DFT results

Crystal & Symmetry & Case & Theory & Remark & Substitution energy [eV] \\
\hline
YScPd & Pnma & Co substituting for Pd, 1 in 8 & r²SCAN+rVV10 & doubtful: it includes the strain energy of another functional's geometry & 1.7 \\
Hf4ZnInC2 & P-6m2, no. 187 & point defect Ge_In, substituted fraction x = 1/4 & DFT (r2SCAN) & - & -0.2 \\
La2Ag3InAl4 & P-4m2, no. 115 & point defect Cd_Ag (5-fold site), substituted fraction x = 1/12 & OFR2 & doubtful: it includes the strain energy of another functional's geometry & 0.2 \\
BiSbAs2 & Pm, no. 6 & point defect Sn_As (next to 2 Bi and 4 Sb), substituted fraction x = 1/16 & r²SCAN+SOC & doubtful: it includes the strain energy of another functional's geometry & 0.2 \\
Sc6MoO12 & R-3, no. 148 & point defect Sn_Sc, substituted fraction x = 1/18 & vdW-DF-C09 & doubtful: it includes the strain energy of another functional's geometry & 6.3 \\
A15 Nb3Si & Pm-3n & Ta substituting for Nb, 1 in 24 & hybrid DFT (HSE06) & doubtful: the cell isn't fully relaxed & 0.1 \\
La6Ru2Zn & C2/m, no. 12 & point defect Ga_Zn, substituted fraction x = 1/4 & PET-OMat-S (machine-learned potential) & - & -0.5 \\
Nb2Pd4InGa & Pmmm & Li substituting for Pd, 1 in 16 & DFT-PBEsol & - & 0.9 \\
Ti2Ru3IrAl2 & P4/mmm & Co substituting for Ru (next to 4 Al and 4 Ti), 1 in 12 & hybrid DFT (HSE06) & - & 1.2 \\
monoclinic zirconium oxide & P21/c, no. 14 & point defect In_Zr, substituted fraction x = 1/16 & r²SCAN+D3(BJ)-ATM & - & 8.2 \\
NbMnFeAl & F-43m, no. 216 & point defect Mo_Nb, substituted fraction x = 1/8 & DFT (r2SCAN) & doubtful & 0.6 \\
Sr2Cu2SSeF2 & P4mm, no. 99 & point defect Mn_Cu, substituted fraction x = 1/8 & DFT (r2SCAN) & - & 0.5 \\
titanite-type CaGe2O5 & C2/c, no. 15 & vanadium atom occupying a Ca lattice site, substituted fraction x = 1/4 & r²SCAN+D3(BJ)-ATM & - & 3.6 \\
ordered LaTa0.5Nb0.5O4 & P2, no. 3 & point defect Lu_La (site 1 of 2), substituted fraction x = 1/4 & WC & doubtful: it includes the strain energy of another functional's geometry & 0.3 \\
Pt2NiCuAl6 & Cm, no. 8 & point defect Au_Pt (next to 8 Al, 2 Cu and 1 Pt), substituted fraction x = 1/6 & SevenNet-l3i5 (machine-learned potential) & - & 1.6 \\
In6AlPSb6 & P1, no. 1 & point defect Pb_In (site 3 of 3), substituted fraction x = 1/12 & optB88-vdW & doubtful: it includes the strain energy of another functional's geometry & 0.8 \\